First-principles data

Stillinger-Weber (force field) run on CdHg5S2Se4 in P1, +1% biaxial strain in the (001) plane, other dimensions held finished: strain energy per atom = 2.131 meV per atom, avg. in-plane stress (+ = tension) = 1.251 GPa